DFT results

When SnGe2N4 (space group R3m) (+3.6% [1-100]/[11-20] shear strain) is calculated with HSE06@PBE, the calculated band gap E_g is 2.0 eV.

When GaIn2Sb3 (space group Imm2) is calculated with PBEsol+D3 (remark: without LO-TO splitting), the highest phonon wavenumber at q = 0 (without LO–TO splitting) is 212 cm^-1.

We ran WC on Bi2ScFeO6 (space group Cm) and found that its net spin moment is 0.5 μB per atom.

When B6N5P (space group R32) is calculated with rev-vdW-DF2, the lattice parameter along the a axis is 4.574 Å, the length of lattice vector c is 19.82 Å, the volumetric mass density is 2.301 g/cm3 and the mean NN distance is 1.501 Å.

We ran rev-vdW-DF2 on AlGa2In3N6 (space group Cm) (pressurized to 12 GPa) and found that its volume is 13 Å³ per atom.

When VNiAsO6 (space group Cc) is calculated with SevenNet-l3i5 (machine-learned potential), the isotropic shear modulus μ (Hill approximation) is 30.23 GPa, the Young's modulus (Voigt–Reuss–Hill average) is 77.07 GPa, the isotropic Poisson ratio (VRH) is 0.275, the longitudinal sound velocity v_l (polycrystalline) is 5.039 km s⁻¹, the polycrystalline shear wave velocity is 2.808 km s⁻¹ and the θ_D from the mean sound velocity is 390.9 K.

When Ni3VCu4O8 (space group R-3m) is calculated with r²SCAN, the highest spin moment of any atom is 1.550 μ_B.

When BeZnSe2 (space group P3m1) (+3% shear strain between [0001] and [11-20]) is calculated with HSE06@PBE, the calculated band gap E_g is 3.1 eV.

When Hf2WNbO8 (space group Cm) is calculated with PBEsol (remark: doubtful), the density of states within about 0.4 eV of the Fermi energy is 0.251 states/eV per atom.

When SbTe3 (space group R3m) is calculated with PBEsol, the volumetric mass density is 6.943 g/cm3, the mean NN distance is 3.094 Å, the lattice parameter along the a axis is 4.120 Å, the length of lattice vector c is 24.62 Å and the average distance from the Sb site to its 6 nearest neighbors is 3.068 Å.

When ordered AlAs0.25P0.25Sb0.5 (space group Pm) (pressurized to 1.5 GPa) is calculated with MS2, the calculated minimum direct band gap is 1.052 eV.

When AlGa2In3P6 (space group C222) is calculated with PBEsol (remark: without LO-TO splitting), the highest phonon wavenumber at q = 0 (without LO–TO splitting) is 415 cm^-1.